| Crystal | Space group | System | experiment | Functional | Remark | Result |
|---|---|---|---|---|---|---|
| SnGe$_2$STe$_2$ | P3m1, trigonal | - | - | HSE06 hybrid DFT | - | calculated smallest direct gap 0.926 eV |
| Hf$_2$IrNi$_3$ | R-3m, rhombohedral | - | - | DFT (PBEsol) | - | lowest zone-center optical phonon frequency (negative if imaginary) 41.75 cm⁻¹; ρ$_{ph}$(300 K) in the ab plane 60.55 μΩ cm; phonon-limited resistivity along the c axis at room temperature 61.52 μΩ cm; λ$_{ep}$ 0.638; electron mean free path at room temperature 2.194 nm |
| IrNi2GaB | P4/mmm | - | - | DFT (PBEsol) | - | lowest zone-center optical phonon frequency (negative if imaginary) 51.31 cm⁻¹ |
| Ir$_6$Zn$_3$Al$_2$Ga | Immm, orthorhombic | shear strain of +2.4% between the [001] and [010] directions | - | MS-PBEl | - | density of states within about 0.4 eV of the Fermi energy 0.323 states/eV per atom |
| La$_3$Cu | P4/mmm, tetragonal | - | - | r2SCAN+D4 | - | volume 30.0 Å³ per atom |
| Ag$_3$CuAu$_2$Sn$_2$ | Amm2, orthorhombic | - | - | DFT (PBEsol) | - | density of states within about 0.2 eV of the Fermi energy 0.268 states/eV per atom; modulus of rigidity (Hill average) 21.55 GPa; Young's modulus E in the Hill approximation 60.66 GPa; VRH Poisson's ratio 0.408; longitudinal sound velocity v$_l$ (polycrystalline) 3.396 km s⁻¹; S-wave velocity of the polycrystalline material 1.341 km s⁻¹ |
| Ti$_2$WNi | Immm, orthorhombic | - | - | DFT-LDA | - | density of states within about 0.4 eV of the Fermi energy 0.721 states/eV per atom |
| PoCl | C2/m, monoclinic | - | - | DFT-LDA | doubtful: it relaxed to a cell whose proportions differ from the given one's by over 8% | calculated band gap E$_g$ 0.11 eV |
| LuScSe$_2$BrCl | Pmm2, orthorhombic | same cell size and shape as LuScS$_2$BrCl | - | r2SCAN+D3(BJ) | - | lowest zone-center optical phonon frequency (negative if imaginary) 53.94 cm⁻¹ |
| 3R-WS$_2$ | - | -2.4% biaxial strain parallel to (0001) | unstrained WS2 (3R, R3m): a = 3.158, c = 18.49 Å, density = 7.73 g/cm³ | rev-vdW-DF2 | - | unit-cell edge length a 3.098 Å; c-axis length 18.80 Å; ρ 7.905 g/cm^3; ⟨d$_{NN}$⟩ 2.403 Å; minimum distance from W to its nearest neighbors 2.402 Å; d$_{max}$ from W to its first coordination shell 2.403 Å |
| MoAlB$_4$ | P6/mmm, hexagonal | - | - | r2SCAN meta-GGA | - | volume 8.6 Å³ per atom |
| Mg2Zn2STe3 | Pmm2 | +2% uniaxial strain along [100] | - | OFR2 | - | calculated smallest direct gap 1.489 eV |
| Ti$_2$S$_3$Te | P3m1, trigonal | - | - | r2SCAN+rVV10 | - | density of states within about 0.2 eV of the Fermi energy 0.329 states/eV per atom |
| VZn$_3$Ga$_3$ | R-3m, rhombohedral | - | - | HSEsol | - | density of states within about 0.2 eV of the Fermi energy 0.223 states/eV per atom |
| Ga$_2$AlInN$_2$As$_2$ | Pm, monoclinic | - | - | HSE06 hybrid DFT | - | density of states within about 0.4 eV of the Fermi energy 0.016 states/eV per atom; alloy formation enthalpy from the Pmn21 parent compounds GaAlNAs and GaInNAs 9.726 meV/atom |
| Mo$_2$Si$_3$C$_5$ | R3m, rhombohedral | +2% biaxial strain parallel to (0001) | - | HISS | - | calculated band gap E$_g$ 0.00 eV |